Simulation summary

Au3NiSn4 [Pmma] / MACE-MPA-0 (machine-learned potential) / volume: 22.3 Å³ per atom